First-principles data

the Ca2Si (100) (Pnma)/SrSi6N8 (100) (Imm2) interface, lattice match 2 was studied in r2SCAN+rVV10 with HSE06 band edges, where its band offset VBM(Ca2Si) − VBM(SrSi6N8) equals 2.82 eV and its band offset CBM(Ca2Si) − CBM(SrSi6N8) equals -0.940 eV.

Within r2SCAN+rVV10 with HSE06 band edges, the BiOCl (001) (P4/nmm)/NaCl (100) (Fm-3m) interface is found to have a band offset VBM(BiOCl) − VBM(NaCl) of -0.166 eV and a band offset CBM(BiOCl) − CBM(NaCl) of -3.49 eV.

the YCuO2 (11-20) (P63/mmc)/GaN (0001)A (P63mc) interface was studied in r2SCAN+rVV10 with HSE06 band edges, where its band offset VBM(YCuO2) − VBM(GaN) equals 0.785 eV and its band offset CBM(YCuO2) − CBM(GaN) equals 1.51 eV.

the YF3 (010) (Pnma)/InAs (110) (F-43m) interface was studied in r2SCAN+rVV10 with HSE06 band edges, where its band offset VBM(YF3) − VBM(InAs) equals -5.89 eV and its band offset CBM(YF3) − CBM(InAs) equals 4.13 eV.

Within r2SCAN+rVV10 with HSE06 band edges, the HfO2 (110) (Fm-3m)/P2O5 (100) (Pnma) interface is found to have a band offset VBM(HfO2) − VBM(P2O5) of 5.46 eV and a band offset CBM(HfO2) − CBM(P2O5) of 3.29 eV.

Within r2SCAN+rVV10 with HSE06 band edges, the ZrSe2 (0001) (P-3m1)/BiO2 (111) (C2/c) interface is found to have a band offset VBM(ZrSe2) − VBM(BiO2) of 1.60 eV and a band offset CBM(ZrSe2) − CBM(BiO2) of 0.132 eV.

Within r2SCAN+rVV10 with HSE06 band edges, the CaS (100) (Fm-3m)/CaAgP (10-10) (P-62m) interface is found to have a band offset VBM(CaS) − VBM(CaAgP) of -2.94 eV and a band offset CBM(CaS) − CBM(CaAgP) of 0.314 eV.

Within r2SCAN+rVV10 with HSE06 band edges, P3121 BeF2(10-11) on C2/m ZnV2O6(10-1) is found to have a band offset VBM(BeF2) − VBM(ZnV2O6) of -4.21 eV and a band offset CBM(BeF2) − CBM(ZnV2O6) of 3.27 eV.

Within r2SCAN+rVV10 with HSE06 band edges, the TiO2 (101) (P42/mnm)/InPO4 (010) (Cmcm) interface is found to have a band offset VBM(TiO2) − VBM(InPO4) of 1.10 eV and a band offset CBM(TiO2) − CBM(InPO4) of -0.0512 eV.

the Sr2In2O5 (100) (Ima2)/PbZrO3 (001) (Pbam) interface was studied in r2SCAN+rVV10 with HSE06 band edges, where its band offset VBM(Sr2In2O5) − VBM(PbZrO3) equals 2.42 eV and its band offset CBM(Sr2In2O5) − CBM(PbZrO3) equals 1.18 eV.

Within r2SCAN+rVV10 with HSE06 band edges, Fm-3m MgO(100) on Fm-3m PbS(100), fit 2 is found to have a band offset VBM(MgO) − VBM(PbS) of -2.23 eV and a band offset CBM(MgO) − CBM(PbS) of 4.02 eV.

Within r2SCAN+rVV10 with HSE06 band edges, the SnS2 (0001) (P-3m1)/Ca2AsI (0001) (R-3m) interface is found to have a band offset VBM(SnS2) − VBM(Ca2AsI) of -1.79 eV and a band offset CBM(SnS2) − CBM(Ca2AsI) of -1.62 eV.

Within r2SCAN+rVV10 with HSE06 band edges, the BaZnF4 (010) (Cmc21)/YN (100) (Fm-3m) interface is found to have a band offset VBM(BaZnF4) − VBM(YN) of -5.62 eV and a band offset CBM(BaZnF4) − CBM(YN) of 0.482 eV.

Within r2SCAN+rVV10 with HSE06 band edges, the NaF (100) (Fm-3m)/MgH2 (100) (P42/mnm) interface, lattice match 3 is found to have a band offset VBM(NaF) − VBM(MgH2) of -3.29 eV and a band offset CBM(NaF) − CBM(MgH2) of 0.666 eV.

Within r2SCAN+rVV10 with HSE06 band edges, Pna21 ZnSiN2(010) on Pnna GeAsSe(001), fit 2 is found to have a band offset VBM(ZnSiN2) − VBM(GeAsSe) of -0.233 eV and a band offset CBM(ZnSiN2) − CBM(GeAsSe) of 2.37 eV.

Within r2SCAN+rVV10 with HSE06 band edges, the Ca2Si (001) (Pnma)/NaH (100) (Fm-3m) interface is found to have a band offset VBM(Ca2Si) − VBM(NaH) of 3.25 eV and a band offset CBM(Ca2Si) − CBM(NaH) of -0.973 eV.

P4/nmm BiOI(001) on P4/nmm ThOTe(001) was studied in r2SCAN+rVV10 with HSE06 band edges, where its band offset VBM(BiOI) − VBM(ThOTe) equals -1.69 eV and its band offset CBM(BiOI) − CBM(ThOTe) equals -0.217 eV.

the LiCl (100) (Fm-3m)/Si3Ge (110) (P-4m2) [diamond structure (100)] interface was studied in r2SCAN+rVV10 with HSE06 band edges, where its band offset VBM(LiCl) − VBM(Si3Ge) equals -3.65 eV and its band offset CBM(LiCl) − CBM(Si3Ge) equals 3.42 eV.

Within r2SCAN+rVV10 with HSE06 band edges, Pna21 MgSiN2(010) on Cm AlGa3N4(010) [wurtzite (11-20)] is found to have a band offset VBM(MgSiN2) − VBM(AlGa3N4) of -0.718 eV and a band offset CBM(MgSiN2) − CBM(AlGa3N4) of 1.14 eV.

Within r2SCAN+rVV10 with HSE06 band edges, the CuAlO2 (01-12) (R-3m)/CuCrO2 (1-102) (R-3m) interface is found to have a band offset VBM(CuAlO2) − VBM(CuCrO2) of 0.152 eV and a band offset CBM(CuAlO2) − CBM(CuCrO2) of 0.389 eV.

Within r2SCAN+rVV10 with HSE06 band edges, Cmcm InI(111) on P63/mmc SrCuAs(10-12) is found to have a band offset VBM(InI) − VBM(SrCuAs) of -0.995 eV and a band offset CBM(InI) − CBM(SrCuAs) of -0.103 eV.

Within r2SCAN+rVV10 with HSE06 band edges, the ZrSiO4 (100) (I41/amd)/KLuS2 (0001) (R-3m) interface is found to have a band offset VBM(ZrSiO4) − VBM(KLuS2) of -5.54 eV and a band offset CBM(ZrSiO4) − CBM(KLuS2) of -2.33 eV.

the Pr2O2S (01-11) (P-3m1)/PbBr2 (101) (Pnma) interface was studied in r2SCAN+rVV10 with HSE06 band edges (remark: 4f levels left out), where its band offset VBM(Pr2O2S) − VBM(PbBr2) equals 0.896 eV and its band offset CBM(Pr2O2S) − CBM(PbBr2) equals 1.26 eV.

the KCl (110) (Fm-3m)/SiGe (110) (F-43m) interface was studied in r2SCAN+rVV10 with HSE06 band edges, where its band offset VBM(KCl) − VBM(SiGe) equals -3.54 eV and its band offset CBM(KCl) − CBM(SiGe) equals 2.05 eV.